Calculated properties

With r2SCAN+D3(BJ), we obtain for Sc2GeI2 [R-3m] (on the lattice of Sc2GeAt2) a ⟨d<sub>NN</sub>⟩ of 2.853 angstrom and a mean I-site bond distance (CN = 3) of 3.009 angstrom.

Calculations on YScIn<sub>2</sub>N<sub>4</sub> [R3m] (+3% equibiaxial strain in (0001), other strain components zero) with r²SCAN yield a ⟨d<sub>NN</sub>⟩ of 2.370 angstrom, a shortest Sc nearest-neighbour distance of 2.317 angstrom and a first-shell Sc bond distance (max.) of 2.379 angstrom.

Calculations on Zr<sub>3</sub>GeO<sub>8</sub> [I-42m] (+1.6% axial strain along [001] at fixed cross-section) with HSE06 yield a ⟨d<sub>NN</sub>⟩ of 1.944 angstrom, a shortest Zr nearest-neighbour distance of 2.042 angstrom and a first-shell Zr bond distance (max.) of 2.227 angstrom.

Calculations on ReMoVSe5Te [Cm] (+1.8% shear strain between [010] and [100]) with HSE06+D3 yield a ⟨d<sub>NN</sub>⟩ of 2.486 angstrom, a shortest Re nearest-neighbour distance of 2.478 angstrom and a first-shell Re bond distance (max.) of 2.488 angstrom.